Formula & Space group & Case & Functional & Electronic DOS in a window of about ±0.4 eV centered on the Fermi energy [states/eV per atom] \\
\hline
Sc2TiZnN & P2/m & In substituting for Zn, 1 in 6 & DFT-PBEsol & 0.573 \\